Computed values

compound; space group; system; functional; frequency of the lowest Γ-point optical mode (negative values denote imaginary frequencies) [1/cm]
CoNiCu; P3m1; -; EAM (force field); 108.2
ordered SnS0.5Se0.5; R-3m; -1.5% biaxial (11-20) strain at constant perpendicular cell length; GGA-PBEsol; 53.66
Al3Co2; R-3m; -; PET-OMat-S (machine-learned potential); 85.98
ordered Cd0.5Zn0.5S0.5Se0.5; P3m1; -; r²SCAN; 28.49
Br2PPb2Rb; P-6m2; +2% biaxial (0001) strain at constant perpendicular cell length; PET-MAD-S 1.6 (machine-learned potential); 26.38
SnSi3Ge4; P-43m; +1% biaxial strain in the (001) plane; GGA-PBEsol; 67.64
Ru9Ta2W; P4/mmm; -; SevenNet-0 (machine-learned potential); 43.93
HfS2; -; free-standing 2D crystal; PET-OMat-S (machine-learned potential); 124.7